DFT (r2SCAN) gives GaI3Na2 in C2/c, monoclinic a hole mass (harmonic mean over directions) of 0.644 m_e and an energy relative to the Immm order of -0.451 meV/atom.